Computed values

Zr2LaS4 in P2/m, #10
functional: r²SCAN
density: 4.66 g/cm³
energy above competing phases: 85 meV/atom
cohesive energy: 5.90 eV/atom
states at Fermi level: 0.53 per eV per atom

PdPbF4 in I4/mcm, #140
functional: optB86b-vdW
density: 6.83 g/cm³
energy above competing phases: -16 meV/atom
experiment: density 6.92 g/cm³ (KBrF4 type, X-ray)

LiAlS2 (lithium aluminum disulfide) in R-3m, #166
functional: r²SCAN+rVV10
density: 2.59 g/cm³
energy above competing phases: 48 meV/atom
cohesive energy: 4.30 eV/atom

SrMn2P2 in P-3m1
functional: r²SCAN
density: 4.07 g/cm³
cohesive energy: 3.98 eV/atom

HgRb2O2 in I4/mmm, #139
functional: r²SCAN+rVV10
density: 5.67 g/cm³
energy above competing phases: -238 meV/atom
cohesive energy: 2.81 eV/atom

GdIr3BeB in P63/mmc
functional: r²SCAN
density: 15.19 g/cm³
energy above competing phases: 15 meV/atom
cohesive energy: 6.63 eV/atom
states at Fermi level: 0.27 per eV per atom

ScCa3Sb3 in R3c, #161
functional: r²SCAN+rVV10
density: 4.47 g/cm³
energy above competing phases: -21 meV/atom
cohesive energy: 3.97 eV/atom

InAu4Gd in F-43m, #216
functional: r²SCAN
density: 14.41 g/cm³
energy above competing phases: 109 meV/atom
cohesive energy: 3.81 eV/atom
states at Fermi level: 0.12 per eV per atom